Computed values

transition-state theory on r²SCAN+rVV10 gives the reaction N-SiH3* + NH3 + NH3 → N-SiH2(NH2)* + H2 + NH3 (co-reactant's ligand exchange; following N-H* + SiH3(NiPr2) → N-SiH3* + HNiPr2; the grafted Si is bonded to one NH of the surface) on (0001) surface of β-Si$_3$N$_4$ covered by 6.0 NH$_2$ and 6.0 NH per nm² (1.50 nm² supercell) (remark: this method missed its lab check on barriers) a log10 of the rate constant in s⁻¹ from the adsorbed state at 100 °C of -4.3, a log10 of the rate constant in s⁻¹ from the adsorbed state at 200 °C of -1.6, a log10 of the rate constant in s⁻¹ from the adsorbed state at 300 °C of 0.2 and a log10 of the rate constant in s⁻¹ from the adsorbed state at 400 °C of 1.4.
transition-state theory on ωB97M-V//r²SCAN+rVV10 with a CCSD(T) cluster correction predicts that the reaction Si3H8(g) + H* → SiH3* + Si2H6(g) (exchange with a surface group; the molecule's Si atom gives one of its own H atoms to the leaving group, and takes the surface's) at a surface Si atom on H/Si(001)-(2×1) (2.36 nm² supercell) (remark: not checked against measurements) has a log10 of the rate constant in s⁻¹ from the adsorbed state at 800 °C of 3.3 and a log10 of the rate constant in s⁻¹ from the adsorbed state at 1000 °C of 4.8.
transition-state theory on ωB97M-V//r²SCAN+rVV10 with a CCSD(T) cluster correction predicts that the reaction O-H* + O-BCl2* → (O)2BCl* + HCl (later ligand exchange; following O-H* + BCl3 → O-BCl2* + HCl; the grafted B is bonded to one O and one OH of the surface) on a-SiO$_2$ surface, OH coverage 4.1 nm⁻² (1.45 nm² supercell) (remark: r2SCAN+rVV10 missed its lab check on barriers; one patch of a glass that a learned potential made) has a lg(k/s⁻¹) at 100 °C of 4.5, a lg(k/s⁻¹) at 200 °C of 6.3, a lg(k/s⁻¹) at 300 °C of 7.4 and a lg(k/s⁻¹) at 400 °C of 8.2.
transition-state theory on HSE06-D3(BJ)//r²SCAN+rVV10 gives the reaction H* + Br* → HBr(g) (recombinative desorption) at the two atoms of one dimer (Si-H and Ge-Br) on otherwise H-saturated Si(001)(2×1) (2.36 nm² supercell) (remark: r2SCAN+rVV10 missed its lab check on barriers; the products lie above the transition state; the saddle may be that of another motion) a lg(k/s⁻¹) at 400 °C of -4.0, a lg(k/s⁻¹) at 600 °C of 0.2, a lg(k/s⁻¹) at 800 °C of 2.9 and a lg(k/s⁻¹) at 1000 °C of 4.7.
transition-state theory on r²SCAN+rVV10 predicts that the reaction O-H* + SiH2(NEt2)2 → O-SiH2(NEt2)* + HNEt2 (first ligand exchange) on hydroxylated monoclinic HfO$_2$($\bar{1}$11) with 2.3 terminal and 2.3 bridging OH/nm² (1.31 nm² supercell) (remark: this method missed its lab check on barriers; a barrierless path may exist; a higher saddle may lie on the way; a lower path may exist; the products lie above the transition state; the reference surface relaxed to a lower form) has a log10 of the rate constant in s⁻¹ from the adsorbed state at 100 °C of 10.8, a log10 of the rate constant in s⁻¹ from the adsorbed state at 200 °C of 11.1, a log10 of the rate constant in s⁻¹ from the adsorbed state at 300 °C of 11.3 and a log10 of the rate constant in s⁻¹ from the adsorbed state at 400 °C of 11.5.